Computed values

We ran harmonic transition-state theory on rev-vdW-DF2 on the reaction MoH2Cp2* → MoH2(cyclo[CCHCHCHCH])(Cp)* + H* on Mo(110) precovered with 4.6 H per nm² (cell cross-section 1.75 nm^2) (remark: this method missed its lab check on clean surfaces' barriers; an adsorbate's ring lies on the surface, and has nearly left its metal; may be too fast, as any rise to the separated fragments isn't counted) and found that its log10 k_fwd (s⁻¹) at 200 °C is 4.7, its log10 k_fwd (s⁻¹) at 300 °C is 6.2 and its log10 k_fwd (s⁻¹) at 400 °C is 7.2.
When an O atom (in C4H10AlO; bonded to C and Al) of the adsorbed product of the step O-H* + AlMe2(OiPr) → O-AlMe(OiPr)* + CH4 on germanium (100) surface (2×1) whose dimers each carry one hydrogen atom and one OH group, with all the groups on the same side of the row (coverage 0.78 × 10¹⁴ cm⁻²) is calculated with r²SCAN on r²SCAN+rVV10 geometries (remark: the product may have lower forms), the Bader effective charge of oxygen in the ground state is -1.41 e, the O Bader charge (core-hole state, incl. hole charge) is -0.80 e and the adsorbate Bader electron gain in the core-hole state (overstates charge transfer) is 0.12.
When the reaction Ti-O + NH3 → Ti-NH2 + H-O of one molecule with one Ti-O bond in SrTiO3 (amorphous) (at one 1.92 Å bond picked as typical, with the attacked Ti bonded to 5 O, and the leaving O to 3 Ti and 2 Sr at angles of 84°, 92°, 102° and 114° to the bond) is calculated with PBE0-D3(BJ) on r²SCAN+rVV10 geometries (remark: barely checked against measurements; a learned potential made the glass; other bonds change too; probably about 0.2 eV too low, to judge by coupled cluster on molecules; the search is unsure in glasses with a metal; includes the molecule's move from another atom, where it may react more easily; the attacked bond doesn't fully break), the reaction barrier measured from the molecule's most stable state beside the bond is 1.13 eV.
We ran HSE06 on the Nb_Hf–Ca_Hf complex in monoclinic HfO2 (charge 0, spin 1/2, about C1 symmetry, nucleus: Ca with 7 O at 2.21 to 2.40 Å, part of the defect, 2.27 Å from the atom with the most spin) (remark: this charge is never the stable one; the isotropic part lacks core polarization) and found that its smallest principal ⁴³Ca hyperfine interaction constant by absolute value is 0.05 MHz, its Ca-43 hyperfine principal value with the intermediate modulus is 1.49 MHz and its principal ⁴³Ca hyperfine coupling largest in magnitude is 1.55 MHz.
When a polar o-phase (Pca21) ZrO2 (001) film with 6 layers of metal ions and vacuum on both sides (c as polar axis, both surfaces NH-substituted (1 NH for 1 O per 27 Å² on each), P+ and P− faces as cut) is calculated with one-shot HSE06 on r²SCAN+rVV10 orbitals and geometries (remark: not checked against measurements; the film left that phase as it relaxed, and what it became depends on the search; rough, as the bare film leaves this phase), the reaction energy relative to the bare film per O replaced by NH, with NH3 consumed and H2O released (negative if favorable) is 1.104 eV.
We ran harmonic transition-state theory on RPBE//rev-vdW-DF2 on the reaction AlCpI2* → AlCpI* + I* on Al/Co-terminated CoAl(110) (remark: an adsorbate's ring lies on the surface, and has nearly left its metal; close to its periodic image, so may depend on the cell's size) and found that its base-10 logarithm of the per-site reverse rate constant in s⁻¹ at 300 °C and unit coverages is 7.8.
We ran HSE06 on r²SCAN+rVV10 geometries on HfS2 (P-3m1) with Cl on 5.56% of the S sites (1.7×10²¹ cm⁻³) (bulk layered crystal, periodic array of neutral dopants, at the undoped r2SCAN+rVV10 lattice, no spin-orbit coupling) (remark: not checked against measurements) and found that its M_rms·V_cell for dopant scattering of electrons (q = 0.76 Å⁻¹, states 0.17 eV from Ec) is 20 eV Å³.
We ran PBEsol on Ca,Nb-codoped polar orthorhombic HfO2 (Pca2₁) with 3.12% Ca and 6.25% Nb on the cation sites (zero pressure, single Hf29Nb2CaO64 SQS realization, uniform (no nucleation or domain walls) switching via Pbcm with through-plane O displacement past the cations) (remark: the same calculation in r2SCAN+rVV10 missed its lab check; real films switch at far lower fields) and found that its intrinsic switching field from the maximum slope of the energy path, forward is 18.8 MV/cm and its Ec (intrinsic, max. path slope, backward) is 19.7 MV/cm.
We ran RPBE//rev-vdW-DF2 on the loss of one I atom from adsorbed SiH2I2 to the Si/Ti-terminated Ti5Si3(0001) surface, leaving SiH2I* and I* (remark: the program warned about an electronic state; an adsorbate has partly split; it probably has a faster way to split) and found that its forward barrier Ea,fwd, referenced to the adsorbed reactant is 0.24 eV.
When an unsupported (100) nanosheet comprising 8 cationic layers of t-Hf0.5Zr0.5O2 (P42/nmc) (Miller indices referred to a 3.6 × 3.6 × 5.2 Å cell, alternating Hf and Zr planes, 1 O replaced by NH per 37 Å² cell on each surface) is calculated with one-shot HSE06 on r²SCAN+rVV10 orbitals and geometries (remark: this method missed its lab check; it may have no barrier to the lower form; sensitive to the arrangement of H; only metastable; the k-mesh can miss a band edge), the IP (bulk VBM, average of both sides) is 7.29 eV.
When Ti randomly substituted for Al in cubic AlNi in Pm-3m (Al-site fraction 6%, overall site fraction 2.8/100, no phonons, direction-averaged) is calculated with LDA + Kubo-Greenwood on PBEsol geometries, the electrical resistivity in the T → 0 limit is 21.0 μΩ-cm and the residual resistivity per unit defect concentration is 7.4 μΩ cm per % of sites.
When Bi on Al's site in YAl3N4 in Cm (an ordered alloy, on the 2a site with 4 N neighbours at a mean 1.96 Å) is calculated with G0W0 from r²SCAN + r²SCAN relaxation energies (remark: spin-orbit coupling matters here, and is left out; a charge may not be stable; the host's gap may be too narrow; not converged with the cell's size; not checked against measurements), the acceptor ionization energy (0/-1) is 2.83 eV and the (-1/-2) charge transition level above the VBM is 2.81 eV.
We ran LAK on r²SCAN geometries on an O atom (neighbours Ga at 1.82 Å (which has 3 O), Ga at 1.91 Å (5 O), Zn at 1.97 Å (5 O); 2.67 Å from the defect) at an O vacancy with one H 2.5 Å away (charge 0; as H on metal; the missing O was bonded to 2 Ga and 1 Zn; the metals nearest to the vacant site are Ga at 1.7 Å, Ga at 1.8 Å, Zn at 2.4 Å, Ga at 2.9 Å and Ga at 3.1 Å) in a-GaZnO (Ga:Zn = 5:1) (remark: a learned potential made the glass; this form is never the stable one in HSE06) and found that its local s spin magnetization inside the PAW sphere is 0.003 electrons and its p component of the local spin magnetization in the PAW sphere is 0.063 electrons.
We ran rev-vdW-DF2 on subsurface C_i in Ti(0001) (1.9 C/nm², most stable site at depth ≤ 2.15 Å) (remark: magnetic, but relaxed without spin) and found that its ν_min(C) (lowest of 3 modes, fixed host) is 579 cm^-1, its frequency ν of the second stiffest of the three localized C modes with the host held fixed is 580 cm^-1 and its wavenumber ν̃ of the highest of three localised carbon vibrations in a static lattice is 620 cm^-1.
We ran r2SCAN on a free-standing 0.83 nm thick (110) film of HfSi2 in Cmcm (14 atomic layers, both faces Si-terminated and cut 0.38 Å above the next Si layer, 300 K, current along [1-10]) (remark: not checked against measurements) and found that its Sharvin conductance per width GSh/W at a Fermi-level offset of -0.2 eV is 4.13 G₀/nm, its Sharvin conductance per width GSh/W at a Fermi-level offset of -0.1 eV is 3.69 G₀/nm, its Sharvin conductance per width GSh/W at a Fermi-level offset of +0.1 eV is 2.20 G₀/nm and its Sharvin conductance per width GSh/W at a Fermi-level offset of +0.2 eV is 2.32 G₀/nm.
When N2 adsorbed on Rh(111) precovered with 1.9 (Cp) per nm² (1.57 nm² cell) is calculated with rev-vdW-DF2 (remark: this method missed its lab check on clean surfaces; the clean surface's cell may differ in width), the change in adsorption energy relative to the clean surface (positive = weaker binding) is 0.01 eV.
When aqueous [Pb(C2O4)(OH)(H2O)2]⁻ (square pyramidal, singlet, ligand bound by 2 carboxyl O; ligand, in any protonation state: oxalate) is calculated with ωB97M-V/SMD//B3LYP-D4 with 12 explicit outer waters, the total IAO charge on the outer water molecules is -0.35 e.
We ran RPBE on the W adatom on the terminating Si layer of the C11b WSi2(112) slab (lowest-energy displacement pattern found for the top atoms in the termination's own unit cell) (remark: the same calculation in r2SCAN missed its lab check on pure metals' adatoms; its lowest form is W on Si's site plus Si adatom; a lower path may exist; may depend on the cell's size; uses lower magnetic states in which it wasn't relaxed; this form of the face wouldn't be stable in equilibrium; may not be converged with the cell's size) and found that its sum of formation and migration energies for diffusion along [11-1], stoichiometric composition at 300 °C is 3.61 eV and its diffusion activation energy normal to [11-1], including the defect formation energy, for the stoichiometric crystal at 300 °C is 3.54 eV.
We ran HSE06 on interstitial H near the SiO2/Si(111) interface (0.1 Å deep in the amorphous SiO2 measured from interface #1, number of Si bonds 2 for charge +1 e and 1 for charge -1 e) (remark: one site in one model; a metastable level; this method missed its lab check) and found that its E(+1/0) − EV, with EV of Si is 0.71 eV, its EC − Et (+1/0, Si) is 0.42 eV, its (+1/0) charge transition level above the VBM of amorphous SiO2 is 4.21 eV, its EC − Et (+1/0, a-SiO2) is 3.26 eV, its E(0/-1) − EV, with EV of Si is 0.71 eV and its EC − Et (0/-1, Si) is 0.42 eV.
We ran PBEsol on the band of the antisymmetric N-B stretch of BH2 bonded to B and N (2 modes per cell) at the reacting site after the step N-H* + B2H6 → N-B2H5* + H2 on β-Si3N4(0001) surface terminated with 6.0 NH2 and 6.0 NH per nm² (supercell cross-section 1.5 nm²) (remark: such values missed their lab check in r2SCAN+rVV10; the product may have lower forms) and found that its intensity-weighted band center in the harmonic approximation is 743 cm^-1.
We ran r2SCAN on an In atom (neighbours O at 2.04, 2.08, 2.10 and 2.12 Å; nearest metal Zn at 3.16 Å; 3.95 Å from the defect) at an O vacancy (charge +2; the missing O was bonded to 3 Ga; nearest metals Ga at 1.6 Å, Ga at 2.1 Å, Ga at 2.7 Å, Ga at 2.7 Å and In at 3.2 Å) in amorphous InGaZnO4 (cooled at 3 K/ps) (remark: such values missed their lab check, which had only other elements; a learned potential made the glass; includes a lasting rearrangement of the glass) and found that its ¹¹⁵In quadrupolar coupling constant C_Q is -215 MHz and its quadrupolar asymmetry is 0.40.
We ran r²SCAN+rVV10 on a surface Ta atom (bonded to H and 5 N; 0.7 Å below the adsorbate-free surface's top heavy atom; one of 2 alike) beside intact adsorbed SiH2(NHtBu)2 on bare, distorted (100) surface of cubic TaN (coverage 0.65 × 10¹⁴ cm⁻²) (remark: the thin slab distorts; the surface is metastable, as it has a lower form) and found that its Ta-H bond distance is 2.01 Å, its length of the shortest tantalum–nitrogen bond is 2.17 Å and its largest bond length d(Ta–N) is 2.38 Å.
When inward diffusion of O at the Pt(111) surface (the most weakly bound atom of an adsorbed layer of 10.6 O atoms/nm² (5 per cell), with the others left on the surface, from its most stable site up to 2.15 Å deep to that 2.15 to 4.3 Å deep) is calculated with rev-vdW-DF2 (remark: not checked against measurements; the layer reconstructs the surface, and other reconstructions may be lower; the saddle leads to a state with a displaced host atom), the overall activation barrier Ea (not ZPE-corrected) is 0.88 eV, the zero-point energy correction to the barrier is -0.04 eV and the preexponential factor A at 300 °C is 9.7e+12 s⁻¹.
When an O atom (bonded to 2 In and 1 Zn; 3.39 Å from the defect) at interstitial H (charge -1; as a hydroxyl; nearest metals Zn at 2.3 Å, Zn at 2.6 Å, In at 2.7 Å, In at 2.9 Å and In at 2.9 Å) in amorphous In-Ga-Zn oxide (In:Ga:Zn = 5:1:6) is calculated with HSE06 on r²SCAN geometries (remark: such values missed their lab check; a learned potential made the glass; it may ionize in a larger cell; metals trap two of the electrons, and in HSE06 such forms are almost never as stable as charge +1; includes a lasting rearrangement of the glass), the oxygen-17 quadrupolar coupling C_Q is 5.87 MHz.